Simulation summary

Calculations on LiScTeSe (space group P3m1) with r2SCAN+rVV10, harmonic yield a highest phonon by r2SCAN with dispersion forces of 429 cm⁻¹, a most imaginary phonon (negative, or 0 if there is none) by r2SCAN of 0 cm⁻¹ and a lowest optical phonon at Γ (negative if imaginary) by r2SCAN of 95 cm⁻¹.